Calculated properties

* VZrSi (P4/nmm), +3% shear, axes [001] and [100]: PBE calculated band gap 0.0 eV
* Ta₅ZrHf₄Si₆ (P3), (0001) in-plane biaxial strain of +3.6%, no out-of-plane cell relaxation: PBE calculated band gap 0.0 eV